- w-AlN, osmium at the aluminum position (Os_Al), charge -1, spin 1, about C3v symmetry, nucleus: Al with 4 N at 1.87 to 1.93 Å, 3.27 Å from the atom with the most spin, mean of 3 alike: r2SCAN on HSE06 geometries (remark: the isotropic part lacks core polarization) isotropic hyperfine parameter a for ²⁷Al 6.06 MHz, b(²⁷Al) = (A∥ − A_iso)/2 0.48 MHz
- alpha-Al2O3, pair made of fluorine at the oxygen position and zinc at the aluminum position (F_O–Zn_Al), charge -1, spin 1/2, about C1 symmetry, nucleus: Al with 5 O at 1.81 to 2.02 Å and 1 F at 2.10 Å, 2.84 Å from the atom with the most spin: hybrid DFT (HSE06) (remark: this charge is never the stable one; the isotropic part lacks core polarization) isotropic hyperfine parameter a for ²⁷Al 56.0 MHz, b(²⁷Al) = (A∥ − A_iso)/2 3.95 MHz